First-principles data

r²SCAN+rVV10 shifted to the HSE06 gap gives Rb2KLuI6 (space group Fm-3m) a refractive index in the long-wavelength limit of 1.83, an ε∞ of 3.34, a n at 589 nm of 1.89, a V-number of 20, a direct absorption onset at α = 1 μm⁻¹ of 4.60 eV and a calculated onset energy in excess of the band gap Eg of 0.24 eV.

HSE gives Tl2GeCl4F2 (space group C2/m) a calculated band gap Eg of 4.1 eV.

r²SCAN gives PbErCuS3 (space group Cmcm) a mh* along a of 1.1 mₑ, a hole effective mass along the b axis of 2.0 mₑ and a c-axis hole mass mh,c of 3.6 mₑ.

r²SCAN+rVV10 predicts that Tl2UBr6 (space group P-1) has a ΔEf of -1.3 eV/atom.

r²SCAN predicts that In5Ga2Sn2 (space group C2/m) has a C_abs/V of a small sphere in water (400–700 nm) of 6.7 μm²/μm³ and a C_abs/V of a small sphere in water (700–1350 nm) of 1.7 μm²/μm³.

r²SCAN gives TlBa2InO5 (space group Ima2) a Vzz(Tl) of -27.2 ×10²¹ V/m², an EFG asymmetry (Tl) of 0.29, a Vzz(Ba) of -6.80 ×10²¹ V/m², an EFG asymmetry (Ba) of 0.73, an abs(CQ) for Ba of 38.8 MHz and a Ba NQR frequency ν_NQR (highest line) of 21.1 MHz.

r²SCAN predicts that BaSc2S4 (space group Cmcm) has a me* of 0.56 mₑ.

r²SCAN gives Y5AlSn2 (space group I4/mcm) a bulk modulus −V(∂P/∂V) of 56.7 GPa.

r²SCAN predicts that La2Cu4AgGa3 (space group P-4m2) has an ωp of 4.02 eV, a root-mean-square Fermi velocity of 4.62 ×10⁵ m/s, a resistivity–mean free path product (ρλ) of 15.3 ×10⁻¹⁶ Ω m², a minimum plasma energy ħω_p of 3.21 eV, a maximum plasma energy ħω_p of 4.37 eV and a ρ × λ (best axis) of 12.8 ×10⁻¹⁶ Ω m².

r²SCAN+rVV10 predicts that Y6AlBi2 (space group P-62m) has a calculated band gap Eg of 0.0 eV.

r²SCAN gives Tl2HgPdF6 (space group Fm-3m) a splitting between the top valence band and the next same-spin band of 0.74 eV.

r²SCAN+rVV10 predicts that GeOSe (space group C2) has a bulk modulus K of 20 GPa.